Simulation summary

ordered Sr0.5Ca0.5TiO3 [P4mm], (001)-plane biaxial strain: +3.6% by PBEsol → E_strain 29.57 meV per atom, mean in-plane stress σ_∥ (positive = tensile) 11.13 GPa
ordered Ge0.5Si2.5N4 [Pm], (001)-plane biaxial strain: +1.6%, cell clamped out of plane by PET-OMat-S (machine-learned potential) → E_strain 8.807 meV per atom, mean in-plane stress σ_∥ (positive = tensile) 7.813 GPa
ordered CsTlBr0.5Cl2.5 [I4mm], -2.4% uniaxial deformation along [100] by PET-OMAD-S (machine-learned potential) → E_strain 0.816 meV per atom, uniaxial stress (tension positive) -0.310 GPa
Cu3Sn [P63/mmc], -1.5% uniaxial strain along [1-100] by MACE-MPA-0 (machine-learned potential) → E_strain 0.881 meV per atom, uniaxial stress (tension positive) -1.324 GPa
rutile GeO2 [P42/mnm], +6.75% shear strain between [100] and [001] by rigid-ion Morse (force field) → E_strain 22.59 meV per atom, shearing stress 11.36 GPa
Sr3MgPtO6 [R-3c], +0.8% uniaxial deformation along [1-100] by LDA → E_strain 0.384 meV per atom, uniaxial stress (tension positive) 1.406 GPa
ordered Ta0.5Nb0.5VO5 [P4], +2.4% strain along the [001] axis, no transverse cell relaxation by PBEsol → E_strain 2.425 meV per atom, uniaxial stress (tension positive) 2.636 GPa
theta-aluminum(III) oxide, applied [010]–[100] shear of +4.5% by rigid-ion Morse (force field) → E_strain 6.975 meV per atom, shearing stress 5.567 GPa
ScGa2AlO6 [R3], applied [0001]–[11-20] shear of +1.5% by PBE → E_strain 0.622 meV per atom, shearing stress 1.215 GPa
ordered Sn0.4Ge0.6Se [C2/m], (001)-plane biaxial strain: -1% by rev-vdW-DF2 → E_strain 1.736 meV per atom, mean in-plane stress σ_∥ (positive = tensile) -1.109 GPa
Rb3Ge3Br2ClI6 [Cm], (001)-plane biaxial strain: +0.75% by MACE-MPA-0+D3(BJ) (machine-learned potential) → E_strain 0.312 meV per atom, mean in-plane stress σ_∥ (positive = tensile) 0.166 GPa
ordered Sc0.75In0.25N [R-3m], -4.5% uniaxial deformation along [0001] by PET-OMAD-S+D3(BJ) (machine-learned potential) → E_strain 24.37 meV per atom, uniaxial stress (tension positive) -15.36 GPa
yavapaiite-type BaSnP2O8, +2.4% uniaxial deformation along [001] by PBE → E_strain 2.744 meV per atom, uniaxial stress (tension positive) 2.393 GPa
ordered GeS0.25Se1.75 [C2], (010)-plane biaxial strain: +1% by PBE+D3(BJ) (remark: doubtful: it relaxed to a cell whose proportions differ from the given one's by over 8%) → E_strain 0.949 meV per atom, mean in-plane stress σ_∥ (positive = tensile) 0.574 GPa
ordered Sn0.5Ge0.1Si0.4 [Imm2], (001)-plane biaxial strain: -3% by PET-OMat-S (machine-learned potential) → E_strain 15.12 meV per atom, mean in-plane stress σ_∥ (positive = tensile) -2.955 GPa
PbO (plumbous oxide), sheet, uniaxial strain ε_yy = +3%, y in-plane and ⊥ shortest lattice vector by PET-OMat-S (machine-learned potential) → E_strain 0.929 meV per atom, uniaxial stress (tension positive) 0.187 N/m